DFT results

With r2SCAN on HSE06 geometries, we obtain for a substitutional Tc impurity at the Zn site in ZnO (charge +2, spin 1/2, about Cs symmetry, nucleus: Zn with 4 O at 1.91 to 2.19 Å, 3.02 Å from the atom with the most spin) (remark: the ground state is unsure; the isotropic part lacks core polarization) an isotropic part of the zinc-67 hyperfine coupling of 21.5 MHz and a Zn-67 anisotropic HFCC A_dip (A∥ = A_iso + 2A_dip) of 0.51 MHz. Calculations on a complex of a substitutional Hf impurity at the Ga site and a substitutional Zn impurity at the Ga site in β-Ga2O3 (C2/m, No. 12) (charge +1, spin 1/2, on the Ga site with 4 O at a mean 1.84 Å and the Ga site with 6 O at a mean 2.00 Å, about C1 symmetry, nucleus: Zn with 4 O at 1.90 to 1.98 Å, part of the defect, 1.98 Å from the atom with the most spin) with DD-PBE0 on HSE06 geometries (remark: the isotropic part lacks core polarization) yield an isotropic part of the zinc-67 hyperfine coupling of -10.5 MHz and a Zn-67 anisotropic HFCC A_dip (A∥ = A_iso + 2A_dip) of -1.12 MHz. Calculations on a complex of a substitutional Zn impurity at the Al site and a vacant O site in alpha-Al2O3 (R-3c, No. 167) (charge 0, spin 1/2, about C1 symmetry, nucleus: Zn with 4 O at 1.96 to 2.17 Å, part of the defect and with the most spin) with DD-PBE0 on HSE06 geometries (remark: the isotropic part lacks core polarization) yield an isotropic part of the zinc-67 hyperfine coupling of 217 MHz and a Zn-67 anisotropic HFCC A_dip (A∥ = A_iso + 2A_dip) of 11.2 MHz. Calculations on a complex of a substitutional S impurity at the N site and a substitutional Zn impurity at the Al site in AlN (charge +1, spin 1/2, about Cs symmetry, nucleus: Zn with 3 N at 1.91 to 2.14 Å and 1 S at 2.23 Å, part of the defect, 2.14 Å from the atom with the most spin) with DD-PBE0 on HSE06 geometries (remark: the isotropic part lacks core polarization) yield an isotropic part of the zinc-67 hyperfine coupling of -51.3 MHz and a Zn-67 anisotropic HFCC A_dip (A∥ = A_iso + 2A_dip) of 9.29 MHz. Calculations on a complex of a substitutional Zn impurity at the Sn site and a substitutional Zn impurity at the Sn site in rutile SnO2 (charge -3, spin 1/2, about Cs symmetry, nucleus: Zn with 6 O at 2.01 to 2.15 Å, part of the defect, 2.15 Å from the atom with the most spin) with HSE06 hybrid DFT (remark: the isotropic part lacks core polarization) yield an isotropic part of the zinc-67 hyperfine coupling of -8.43 MHz and a Zn-67 anisotropic HFCC A_dip (A∥ = A_iso + 2A_dip) of -0.43 MHz.